First-principles data

At the RPBE//rev-vdW-DF2 level, scission of CH<sub>2</sub>NH* into CH<sub>2</sub>N* and H* on γ-TiAl(110) terminated by Al shows an activation energy from the adsorbed reactant of 0.48 eV and an E<sub>TS</sub> − E(gas-phase reactant) of -0.23 eV.
At the RPBE-D3//r2SCAN+rVV10 level, SeEt2 adsorbed on hydroxylated α-Al2O3(0001), with 15.3 bridging OH per nm² (intact molecule, surface coverage 0.73 nm^-2) (remark: not checked against measurements) shows an adsorption energy, defined as E(adsorbate/surface) − E(surface) − E(free adsorbate) of -0.75 eV.
At the r2SCAN+rVV10 level, the reaction Mo(PhEt)2 → C16H19Mo* + H* (by C-H scission; Mo(PhEt)2 = bis(ethylbenzene)molybdenum) at a full inhibitor layer of (dimethylamino)trimethylsilane (bound by SiMe3(NMe2) → SiC5H14N* + ½ H2; 2.0 per nm²) on clean Mo(110) (in-plane cell area 1.54 nm²) (remark: an unconfirmed saddle) shows a net Bader charge of the reacting C atom at the TS of -0.28 e and a net Bader charge of the reacting H atom at the TS of -0.20 e.
According to transition-state theory on ωB97M-V//PBE0-D3(BJ) with Lindemann falloff, the gas-phase reaction Al(iPr-amd)(C2H5)2 → Al(CH3CH(CH3)NC(CH2)NCH(CH3)CH3)(C2H5) + C2H6 (iPr-amd: N,N'-diisopropylacetamidinate) (remark: this method missed its lab check on main-group rates) has a log₁₀ of the unimolecular rate constant k<sub>uni</sub> (s⁻¹) at 300 °C in 100 Pa of N<sub>2</sub> of -11.5.